DFT results

ferroelectric orthorhombic hafnium oxide, N_O–Sc_Hf center, charge +3, spin 1/2, on the O site with 3 Hf at a mean 2.10 Å, about C1 symmetry, nucleus: Hf with 6 O at 2.04 to 2.23 Å and 1 N at 2.30 Å, 2.3 Å from the atom with the most spin by r2SCAN on HSE06 geometries (remark: the electron may be partly the host's own) -> Voronoi spin population of the atom 0.003 electrons
4H-silicon carbide (P6_3mc), complex of vanadium on the Si site and a H interstitial, 4H polytype, charge -2, spin 1, on the quasi-cubic site of Si, about Cs symmetry, nucleus: Si with 4 C at 1.82 to 1.91 Å, 3.08 Å from the atom with the most spin, mean of 2 alike by PBEsol on HSE06 geometries -> Voronoi spin population of the atom 0.008 electrons